Pb5V2O10 (P1) by PBE => net moment 0.00 μB/atom
KCaNi2H6 (Fm-3m) by r2SCAN => net moment 0.00 μB/atom
Co2Ba3H12 (P-3m1) by PBE => net moment 0.00 μB/atom
NiGdBa2O6 (Fm-3m) by r2SCAN+U => net moment 0.10 μB/atom
FeOF (iron oxyfluoride) (Amm2) by r2SCAN+rVV10 => net moment 0.00 μB/atom
PdSe2Br6 (P-1) by HSEsol => net moment 0.00 μB/atom
TaIrTe4 (C2/m) by HSE06+D3 => net moment 0.00 μB/atom
LiReMn2H6 (Fm-3m) by r2SCAN+rVV10 => net moment 0.00 μB/atom